low-cristobalite SiO2(101) with 4.9 single silanol groups per square nanometre, reaction O-Si(nPr)Cl2* + H2O → O-Si(nPr)Cl(OH)* + HCl (co-reactant's ligand exchange; following O-H* + Si(nPr)Cl3 → O-Si(nPr)Cl2* + HCl; the grafted Si is bonded to one O of the surface), periodic surface cell, 1.63 nm² by RPBE//r²SCAN+rVV10 (remark: not checked against measurements) → energy of adsorption before reaction, with negative values for bound states -0.19 eV, reaction energy from separated reactants to separated products -0.31 eV, reaction energy from separated reactants to separated products, best site found -0.22 eV, reaction energy ΔE, separated reactants → adsorbed products (before desorption) -0.45 eV, energy of desorption of the gaseous product 0.13 eV
wurtzite GaN [P63mc], interstitial Ir, charge +1, atom: N with 1 Ir at 1.81 Å and 2 Ga at 1.87 to 1.94 Å, 1.8 Å from the defect by DFT-r2SCAN → ground-state partial charge on nitrogen from Bader analysis -1.16 e, Bader charge difference Δq of N (defective minus pristine crystal) 0.45 e
ZnTe (zinc telluride) [F-43m, #216], Ga replacing Zn at the coherent twin interface with (111) twin plane, rotational twin, charge state +1 by DFT-r2SCAN (remark: not checked against measurements) → dopant segregation energy at the site closest to the fault plane, taken from the side of the polar fault with the lower dopant energy, negative values meaning segregation is favored -0.001 eV
gas-phase dissociative electron attachment e⁻ + SiH3(iBu) → SiH3 + iBu⁻ by r²SCAN-D4//ωB97X-D3(BJ) (remark: not checked against measurements) → Eth (thermochemical, 0 K) 3.36 eV
hydrogenated amorphous silicon carbon nitride (SiCN:H) with 21 at.% H (model composition Si46N32C26H28), one CO molecule by r²SCAN+rVV10 (remark: not checked against measurements; the glass is a bond-switching model; for the intact gas, which may also react with the glass; may be too low, as a cell with no path isn't counted; in some cells the gas reacts beyond the saddle) → 3-cell median of the bottleneck energy on the easiest permeation path through the glass, relative to the permeant in vacuum 1.38 eV, ZPE-corrected permeation barrier (highest point on the lowest-barrier path through the glass, relative to the free gas, median of 3 cells) 1.45 eV
gas-phase dissociation Sc(OMe)2⁺ → Sc(OMe)⁺ + OCH3 by ωB97M-V//ωB97X-D3(BJ) (remark: not checked against measurements; unsure, as CCSD(T) disagrees) → dissociation energy at 0 K 4.93 eV
amorphous oxide with a metal composition of In:Ga:Zn = 2:2:1, O atom (bonded to 1 In and 2 Zn; 3.81 Å from the defect) at interstitial H (charge -1; as a hydroxyl; nearest metals Ga at 2.4 Å, In at 2.6 Å, In at 2.7 Å, In at 3.2 Å and In at 3.2 Å) by LAK on r²SCAN geometries (remark: such values missed their lab check; a learned potential made the glass; metals trap two of the electrons, and in HSE06 such forms are almost never as stable as charge +1; includes a lasting rearrangement of the glass) → oxygen-17 quadrupolar coupling C_Q 3.80 MHz
H loss from cyclic C(CHCH3)CHCHCHCH* to cyclic C(CHCH3)CCHCHCH* and adsorbed H on Si-terminated NiSi2(111) by harmonic transition-state theory on RPBE//rev-vdW-DF2 → log10 of the rate constant of the forward reaction in s⁻¹ at 200 °C -3.4, log10 of the rate constant of the forward reaction in s⁻¹ at 300 °C -0.5, log10 of the rate constant of the forward reaction in s⁻¹ at 400 °C 1.5, lg(k_rev/s⁻¹) at 300 °C, site-normalised, unit coverages 4.3, log10 of the reaction probability per gas-surface collision at 300 °C -12.3
otherwise clean Si(001)-2×1, with its top layer of Ge, reaction SiH2* → Si* + H2(g) (elimination from an adsorbed fragment; the group's H leaves with one of its own H atoms) bridging the two atoms of one dimer (Ge and Ge), 2.36 nm² cell by r²SCAN+rVV10 → d(H–H) at the TS (bond formed) 0.99 Å, TS bond length of the shorter of the two Si–H bonds that are cleaved 1.64 Å, TS bond length of the longer of the two Si–H bonds that are cleaved 1.71 Å, lower bound on ν_imag at the transition state 498 cm⁻¹
wurtzite-type AlN with gallium substituted on 8.33% and lutetium on 8.33% of the cation sites, fully relaxed Al40Ga4Lu4N48 supercell, one special quasi-random structure by r²SCAN+rVV10 (remark: not checked against measurements) → unit-cell dimension a 3.159 Å, unit-cell edge c 5.039 Å
O2 on Ir(111) with 1.2 preadsorbed MeCp ligands per nm², cell cross-section 1.61 nm^2 by optB88-vdW//rev-vdW-DF2 (remark: the same calculation in rev-vdW-DF2 missed its lab check on clean surfaces) → E_ads (negative if bound) -1.76 eV
Al(C2H5)F* dissociation to AlF* + C2H5* on Al3Ta(110)-Al by r²SCAN+rVV10//rev-vdW-DF2 (remark: the same calculation in rev-vdW-DF2 missed its lab check; the saddle has no imaginary mode on a rigid slab; the saddle is mainly another motion than the bond's breaking) → activation energy from the adsorbed reactant 1.13 eV
iPrOH adsorbed on TiN(111), with a full layer of O in the places of the next N, non-dissociative adsorption, θ = 1.08 nm⁻² by rev-vdW-DF2 (remark: not checked against measurements; an idealized termination; a bond of the surface opens) → adsorption energy E_ads (negative = exothermic) -0.54 eV
(100) LiF, ligand transfer F* + Al(CH3)3 → CH3* + AlF(CH3)2, which hands CH3 to a top Li atom (originally bonded to 5 F), 1.18 nm^2 surface supercell by HSE06-D3(BJ)//r²SCAN+rVV10 (remark: not checked against measurements; the ligand ends on another atom) → reaction energy from the separated reactants to the separated products 1.42 eV
surface reaction CH3C(O)CHC(CH2)O* + O* ⟶ CH2C(O)CHC(CH2)O* + OH* on the Mo(111) slab by optB88-vdW//rev-vdW-DF2 (remark: not checked against measurements) → reaction energy E_rxn, non-interacting separate adsorbates 0.31 eV
3C-SiC [F-43m], Ta on C's site, charge +1, Ta relaxed off the site by DFT-PBEsol (remark: from a small supercell, whose images affect the defect strongly) → distance r(Ta–Si) to the 3 nearest Si atoms adjacent to Ta or to its site before relaxation 2.31 Å, Ta–Si stretching force constant for the 3 nearest Si atoms among the neighbors of Ta and of its initial site 17.6 eV/Å², distance r(Ta–C) to the 3 nearest C atoms adjacent to Ta or to its site before relaxation 2.34 Å, Ta–C stretching force constant for the 3 nearest C atoms among the neighbors of Ta and of its initial site 5.5 eV/Å², d(Ta–Si) for the 4th closest Si atom among the neighbours of Ta and of its initial site 2.70 Å, longitudinal spring constant between tantalum and its 4th nearest silicon atom among the neighbors of its relaxed and initial positions 4.4 eV/Å²
gas-phase reaction Hf(NMe2)3(OMe) → Hf(NMe2)2(OMe) + NMe2 by a collision-limit estimate on ωB97M-V//PBE0-D3(BJ) (remark: not checked against measurements) → upper-bound log10 k(p→∞) at 200 °C, with k in s⁻¹ -22.7, upper-bound log10 k(p→∞) at 300 °C, with k in s⁻¹ -15.2, upper-bound log10 k(p→∞) at 400 °C, with k in s⁻¹ -10.0
the gas-phase oxidative addition Ir(acac) + H2O → IrH(acac)(OH), acac: acetylacetonate by transition-state theory with Eckart tunneling on PW6B95-D3(BJ)//ωB97X-D3(BJ) (remark: the same calculation in ωB97M-V missed its lab check on rates; in ωB97M-V at 300 °C it's limited by collisions, so only an upper bound; overstated, as the saddle lies below the reactants; may be far slower at low pressure) → log10(k∞/cm³ molecule⁻¹ s⁻¹) at 100 °C -9.3, log10(k∞/cm³ molecule⁻¹ s⁻¹) at 200 °C -9.2, log10(k∞/cm³ molecule⁻¹ s⁻¹) at 300 °C -9.2, log10(k∞/cm³ molecule⁻¹ s⁻¹) at 400 °C -9.4
clean α-Al2O3(0001) slab, surface Al atom (bonded to 3 O, and to C of the adsorbate; 0.3 Å above the adsorbate-free surface's top heavy atom) beside intact adsorbed Pt(MeCp)Me3, at a coverage of 0.73/nm² by r²SCAN+rVV10 → d_min(Al–O) 1.71 Å, maximum bond distance r_max(Al–O) 1.72 Å, surface–adsorbate Al–C bond length 2.20 Å
amorphous InGaZnO4 (cooled at 3 K/ps), O atom (bonded to 2 In and 2 Zn; 2.32 Å from the defect) at an O vacancy (charge +2; the missing O was bonded to 2 In, 1 Ga and 1 Zn; nearest metals Zn at 2.0 Å, In at 2.4 Å, Ga at 2.6 Å, In at 2.8 Å and Zn at 3.2 Å) by DFT-r2SCAN (remark: such values missed their lab check; a learned potential made the glass) → oxygen-17 quadrupolar coupling C_Q -3.79 MHz, asymmetry parameter η of the electric field gradient tensor 0.18
graphite(0001), one impact of a neutral 5 eV Ar atom, incident at 60° from the normal, on a line that passes 1.42 Å from C at the top and 1.17 Å from C at the top, slab at 0 K, at the moment of the greatest force on the projectile by DFT-r2SCAN (remark: not checked against measurements; one trajectory, not a mean) → potential energy with respect to the substrate at rest and the projectile at infinite separation 1.02 eV
(Lu, Nb)-codoped t-ZrO2 (P42/nmc) with dopants on 12.5% and 12.5% of cation sites, respectively, fully relaxed Zr24Lu4Nb4O64 supercell, one special quasi-random structure by r²SCAN+rVV10 (remark: not checked against measurements) → shortest pseudocubic lattice parameter 5.092 Å, intermediate edge length of the pseudocubic cell 5.109 Å, length of the longest pseudocubic cell edge 5.189 Å
Mo-site Cl in the (112)[1-10] symmetric tilt GB of MoSi2 (C11b), GB solute coverage = 1.22 atoms nm⁻² by PBEsol + Landauer transport (remark: the same calculation in r2SCAN missed its lab check on pure metals' clean boundaries; may not be converged; sensitive to the cell, as the crystal has few channels) → added area-specific resistance vs. the undoped boundary 4.8 fΩ m², specific resistance 18.5 fΩ m², mean reflection coefficient for electrons 72.8 %, Landauer G/A 0.03928 ×10¹⁵ S/m²
N vacancy in the near-interface region of a SiO2/Si3N4 heterostructure, 3.6 Å from interface 2 in a-Si3N4, coordinated by 3 Si by HISS (remark: one site in one model; the glass itself may hold the carrier; the same calculation in HSE06 missed its lab check) → (-1/-2) charge transition level above the a-Si3N4 VBM 4.40 eV